DFT results

[hybrid DFT (HSE06)] Sc4Ni6SiGe (No. 164), under uniaxial strain of +1.6% in the [11-20] direction: D(E) averaged from about 0.4 eV below to about 0.4 eV above E_F = 0.349 states/eV per atom
[MACE-MPA-0 (machine-learned potential)] TiMoPd4 (C2/m): arithmetic mean of the Voigt and Reuss shear moduli = 73.57 GPa, Hill-averaged Young's modulus = 194.4 GPa, VRH Poisson's ratio = 0.322, polycrystalline longitudinal sound velocity = 5.211 km s⁻¹, polycrystalline transverse sound velocity = 2.673 km s⁻¹, θ_D^el = 359.0 K
[DFT (PBEsol)] Ir7Pb (No. 225) (remark: doubtful): D(E) averaged from about 0.2 eV below to about 0.2 eV above E_F = 0.782 states/eV per atom
[PET-OMat-S (machine-learned potential)] SrNi2In2 (No. 12): bulk modulus B = 55 GPa
[DFT (PBEsol)] Al6N2P3As (P3m1): bulk modulus B = 99 GPa
[MACE-MPA-0 (machine-learned potential)] LiMgSc8Cd2Zn4 (No. 10): volume per atom = 20 Å³/atom
[r²SCAN+rVV10] Cs2CoSeSF (No. 8), under uniaxial strain of +1% in the [11-20] direction: volume per atom = 23 Å³/atom
[PET-MAD-S 1.6 (machine-learned potential)] BaIrSn (No. 129): volume per atom = 29 Å³/atom
[rMS-RPBEl] Au3Al (No. 140): D(E) averaged from about 0.4 eV below to about 0.4 eV above E_F = 0.253 states/eV per atom
[GW (G0W0 from HSE06)] PbSn2Mg2Te5 (No. 107): calculated bandgap energy = 0.8 eV
[DFT (r2SCAN)] SiC (No. 115), (001)-plane biaxial strain: +0.5%: lattice constant a = 2.940 angstrom, cell parameter along the c axis = 9.855 angstrom, density = 3.126 g/cc, avg. NN distance r_NN = 1.804 angstrom, minimum distance from C to its nearest neighbors = 1.714 angstrom, first-shell C bond distance (max.) = 1.864 angstrom [experimental value: unstrained SiC (2H wurtzite, P63mc): density 3.2 g/cm³ (single crystal, X-ray density, X-ray diffraction)]
[PET-MAD-S 1.6 (machine-learned potential)] Ba5AuZn4 (No. 123): volume per atom = 33 Å³/atom
[r²SCAN+D3(BJ)] C22H12Se4 (No. 2): volume per atom = 11 Å³/atom
[DFT (r2SCAN)] CdAlInS2Te2 (No. 5): density = 4.586 g/cc, avg. NN distance r_NN = 2.446 angstrom, lattice constant a = 8.423 angstrom, b lattice parameter = 11.04 angstrom, cell parameter along the c axis = 6.056 angstrom, cell angle beta (conventional cell) = 132.5 deg
[DFT (r2SCAN)] PbGe9 (No. 119), (100)-plane biaxial strain: +0.5%: calculated bandgap energy = 0.0 eV
[DFT (r2SCAN)] FeCdGe2As4 (No. 82): density = 5.350 g/cc, avg. NN distance r_NN = 2.469 angstrom, lattice constant a = 5.845 angstrom, cell parameter along the c axis = 11.14 angstrom, avg. NN distance at the Fe site (4 neighbors) = 2.445 angstrom